Computed values

Sr2O(CN2) [Pnma, no. 62], (100) face | r2SCAN | surface energy 0.6 J/m2